Computed values

tetragonal La3Fe2N3P2 (I4/mmm, No. 139) by LDA → near-Fermi-level density of states (DOS, window half-width ≈ 0.2 eV) 0.402 states/eV per atom
trigonal Ti3InS6 (P-3m1, No. 164) by HSE06 → near-Fermi-level density of states (DOS, window half-width ≈ 0.4 eV) 0.301 states/eV per atom
Ti4P3 (I-43d) by r2SCAN → a 7.412 Å; vs measured: a = 7.425 Å (cubic)
orthorhombic MoRu4Co3 (Cmm2, No. 35), neutral Ru-on-Co antisite defect (site 2 of 2), 32-atom cell, from the pure elements by r2SCAN (remark: doubtful) → formation energy -0.6 eV
tetragonal In3PAsSb (P-4m2, No. 115) by SCAN+rVV10 → calculated HOMO-LUMO energy gap ΔEHL 0.000 eV
GdTe3, I substituting for Te (6-fold site) in a sheet, 1 in 24 by HSE06 (remark: doubtful) → workfunction 5.0 eV
ScZn2 (P63/mmc), neutral Sc vacancy, 36-atom cell, Zn-rich by PBEsol → formation energy 0.7 eV
orthorhombic ordered La2Y2Sn0.5Ge1.5O (Amm2, No. 38) by SevenNet-0 (machine-learned potential) → transverse elastic wave velocity in the polycrystal 1.733 km s⁻¹, Debye characteristic temperature from elastic data 198.0 K
monoclinic ZrTi2PdNi3P4 (Pm, No. 6) by r2SCAN → average distance from Zr to its 11 nearest neighbors 2.756 Å, average distance from Ti to its 11 nearest neighbors 2.714 Å
monoclinic Au3InBi2 (C2/m, No. 12), Zn incorporated on the In sublattice, 1 in 6 by HSE06 (remark: doubtful) → near-Fermi-level density of states (DOS, window half-width ≈ 0.4 eV) 0.285 states/eV per atom
orthorhombic FePt2Cu (Pmmm, No. 47), Ru incorporated on the Fe sublattice, 1 in 8 by r2SCAN (remark: doubtful) → substitution energy 1.5 eV
orthorhombic Y2Cr3FeCo2C2 (Fmmm, No. 69) by r2SCAN (remark: not the ground state; doubtful) → incompressibility 133 GPa